{"formula": "I-adsorbed InP(110) (θ = 12.2 I/nm², initially adsorbate-free surface)", "case": "periodic surface cell, 1.47 nm² in area", "xc": "r2SCAN+rVV10", "remark": "a lower structure may exist; a rebuilt layer, which a real surface needn't reach; from a provisional projection", "ICOHP before modification, averaged over the intact back bonds between P and lifted surface In bound to 3 added I [eV]": -5.07, "average ICOHP of the intact In–P back bonds after modification for a lifted surface In atom bonded to 3 added I [eV]": -3.64}